AlGa3N4 [P-43m, #215], Ga_Al^{0}, 32-atom supercell
functional: PBEsol
mean outward shift of the defect site's first shell of neighbours: 0.047 Å
largest shift of a host atom: 0.047 Å

Pt8Ge3Si5 [Pm, #6], V_Si^{0} (site 1 of 4), 32-atom supercell
functional: r²SCAN
mean outward shift of the defect site's first shell of neighbours: 0.000 Å
largest shift of a host atom: 0.193 Å

Mo2TiHfSi4 [C2/m, #12], Mo_Ti^{0}, 32-atom supercell
functional: r²SCAN
mean outward shift of the defect site's first shell of neighbours: -0.001 Å
largest shift of a host atom: 0.100 Å

Ti4C3N [R-3m, #166], C_N^{0}, 32-atom supercell
functional: PBEsol
mean outward shift of the defect site's first shell of neighbours: -0.007 Å
largest shift of a host atom: 0.014 Å

MoWSTe3 [P3m1, #156], S_Te^{0} (site 1 of 3), biaxially strained by +2.4% in the (0001) plane (ordered-cell indices), supercell of 24 atoms
functional: rev-vdW-DF2
mean outward shift of the defect site's first shell of neighbours: -0.087 Å
largest shift of a host atom: 0.093 Å

SnGe9Si2 [P3m1, #156], Sn_Ge^{0} (site 5 of 9), 36-atom supercell
functional: PBEsol
mean outward shift of the defect site's first shell of neighbours: 0.132 Å
largest shift of a host atom: 0.133 Å

ZnSn3O4 [Pmm2, #25], V_Sn^{0} (site 1 of 2), 32-atom supercell
functional: PBE+D3(BJ)
mean outward shift of the defect site's first shell of neighbours: 0.189 Å
largest shift of a host atom: 0.795 Å

BAs (boron monoarsenide) [I-4m2, #119], B_As^{0}, biaxial ε∥ = -0.8% on (001), 32 atoms/cell
functional: PBE
mean outward shift of the defect site's first shell of neighbours: -0.252 Å
largest shift of a host atom: 0.252 Å

Nb2SrBaO6 [P4/mmm, #123], V_O^{0} (site 2 of 3), 30-atom supercell
functional: PBEsol
mean outward shift of the defect site's first shell of neighbours: -0.048 Å
largest shift of a host atom: 0.089 Å

Zr2Hf3N5 [Immm, #71], V_N^{0} (site 3 of 3), 30-atom supercell
functional: PBEsol
mean outward shift of the defect site's first shell of neighbours: 0.046 Å
largest shift of a host atom: 0.072 Å

ZnCdTe2 [P1, #1], V_Zn^{0} (site 1 of 2), 32-atom supercell
functional: r²SCAN
mean outward shift of the defect site's first shell of neighbours: -0.121 Å
largest shift of a host atom: 0.174 Å

NbTaMgO6 [P42nm, #102], Nb_Ta^{0}, 36-atom supercell
functional: PBE
mean outward shift of the defect site's first shell of neighbours: 0.003 Å

Al2Ga2PAs3 [P1, #1], Ga_As^{0} (site 2 of 3), 32-atom supercell
functional: PBE
mean outward shift of the defect site's first shell of neighbours: 0.016 Å
largest shift of a host atom: 0.088 Å

Zn3SSeTe [P3m1, #156], V_Se^{0}, 24-atom supercell
functional: PBEsol
mean outward shift of the defect site's first shell of neighbours: -0.139 Å
largest shift of a host atom: 0.845 Å

InYN2 [R-3m, #166], V_N^{0}, 28-atom supercell
functional: PBEsol
mean outward shift of the defect site's first shell of neighbours: 0.017 Å
largest shift of a host atom: 0.073 Å

ZnMgO2 [P-4m2, #115], Zn_Mg^{0}, 32-atom supercell
functional: PBEsol
mean outward shift of the defect site's first shell of neighbours: 0.005 Å
largest shift of a host atom: 0.018 Å